DFT results

amorphous Al2O3 film surface with an areal OH density of 7.2/nm², MoO2Cl2 adsorbed on a full inhibitor layer of iodoethane (bound by EtI + H* → C2H5* + HI; 4.5 per nm²), less one molecule per cell,, 1.11 nm² supercell / ωB97M-V//r2SCAN+rVV10 (remark: not checked against measurements; one patch of a glass that a learned potential made; the slab has a lower form) / E_ads of the molecule (negative = bound): -1.23 eV
bare W(110) slab, diethyl sulfide adsorbed, 1.13 nm² supercell / optB88-vdW//r2SCAN+rVV10 (remark: not checked against measurements) / E_ads of the molecule (negative = bound): -2.11 eV
bare Ru(0001) slab, tetrakis(dimethylamido)molybdenum adsorbed, 1.01 nm² supercell / rev-vdW-DF2//r2SCAN+rVV10 (remark: this method missed its lab check on desorption; crowded by its periodic images) / E_ads of the molecule (negative = bound): -3.73 eV
amorphous SiO2 film surface with an areal OH density of 4.1/nm², MoCl5 adsorbed on a full inhibitor layer of butyl(dimethylamino)dimethylsilane (bound by SiMe2(nBu)(NMe2) + H* → SiC6H15* + C2H7N; 2.1 per nm²), 1.45 nm² supercell / r2SCAN+rVV10 (remark: not checked against measurements; one patch of a glass that a learned potential made; the slab has a lower form) / E_ads of the molecule (negative = bound): -0.67 eV
amorphous Si3N4 with 4.3 NH2 and 4.3 NH per nm², (cyclopentadienyl)tris(dimethylamido)hafnium adsorbed on a full inhibitor layer of butylamine (bound by BuNH2 → C4H11N*; 1.7 per nm²), 1.16 nm² cell / rev-vdW-DF2//r2SCAN+rVV10 (remark: not checked against measurements; one patch of a glass that a learned potential made; the slab has a lower form) / E_ads of the molecule (negative = bound): -0.94 eV
hydroxylated m-ZrO2(-111) surface (4.5 bridging OH/nm²), bis(ethylcyclopentadienyl)ruthenium adsorbed on a full inhibitor layer of aniline (bound by aniline + OH* → C6H6N* + H2O; 2.3 per nm²), less one molecule per cell,, 1.33 nm² supercell / HSE06-D3(BJ)//r2SCAN+rVV10 (remark: not checked against measurements) / E_ads of the molecule (negative = bound): -1.45 eV
amorphous Ta2O5 with 4.7 OH per nm², bis(ethylbenzene)molybdenum adsorbed, 1.27 nm² cell / HSE06-D3(BJ)//r2SCAN+rVV10 (remark: not checked against measurements; crowded by its periodic images; one patch of a glass that a learned potential made; the slab has a lower form) / E_ads of the molecule (negative = bound): -1.64 eV
amorphous TiO2 film surface with an areal OH density of 4.1/nm², MoCl5 adsorbed on a full inhibitor layer of ethanol (bound by EtOH + OH* → C2H5O* + H2O; 4.1 per nm²), less one molecule per cell,, 1.46 nm² supercell / optB88-vdW//r2SCAN+rVV10 (remark: not checked against measurements; one patch of a glass that a learned potential made) / E_ads of the molecule (negative = bound): -1.52 eV
bare Cu(111) slab, tricarbonyl(trimethylenemethane)ruthenium adsorbed on a full inhibitor layer of methanesulfonic acid (bound by MeSO3H → CH3SO3* + ½ H2; 5.4 per nm²), 1.48 nm² supercell / optB88-vdW//r2SCAN+rVV10 (remark: not checked against measurements; the reference layer relaxed to a lower form) / E_ads of the molecule (negative = bound): -0.60 eV
clean TiN(100) surface, bis(ethylcyclopentadienyl)ruthenium adsorbed on a full inhibitor layer of butanethiol (bound by BuSH → C4H9S* + ½ H2; 5.6 per nm²), 1.78 nm² supercell / rev-vdW-DF2//r2SCAN+rVV10 (remark: not checked against measurements; its electronic state is in doubt; the reference layer relaxed to a lower form) / E_ads of the molecule (negative = bound): -0.41 eV
amorphous HfO2 with 6.7 OH per nm², trichloro(propyl)silane adsorbed, 1.19 nm² cell / rev-vdW-DF2//r2SCAN+rVV10 (remark: not checked against measurements; includes a rearrangement of the surface; one patch of a glass that a learned potential made) / E_ads of the molecule (negative = bound): -0.71 eV
W native oxide, modeled as a-WO3 with 4.1 OH/nm², tetrakis(ethylmethylamido)hafnium adsorbed, 1.46 nm² supercell / HSE06-D3(BJ)//r2SCAN+rVV10 (remark: not checked against measurements; one patch of a glass that a learned potential made) / E_ads of the molecule (negative = bound): -1.82 eV